Simulation summary

rev-vdW-DF2 on r2SCAN+rVV10 geometries gives one H2 molecule on free-standing graphene with a 16-atom hole (four rings, fused as in pyrene) whose 10 rim atoms are replaced by O (remark: r2SCAN+rVV10 missed its lab check on the few such cases measured; partly strain, at r2SCAN+rVV10's lattice constant) a ΔE‡ for passage through the sheet from the physisorption well of 0.012 eV.